TPSS run on Ga3Al5Sb7As (space group P1) (remark: doubtful: it includes the strain energy of another functional's geometry) finished: energy of mixing ΔE_mix (reference states: Ga3Al5Sb8 and Ga3Al5As8, both in space group Cm) = 14.87 meV/atom
HSE06 run on Ga3Al5Sb3As5 (space group No. 8) (remark: doubtful: it includes the strain energy of another functional's geometry) finished: energy of mixing ΔE_mix (reference states: Ga3Al5Sb8 and Ga3Al5As8, both in space group Cm) = 34.91 meV/atom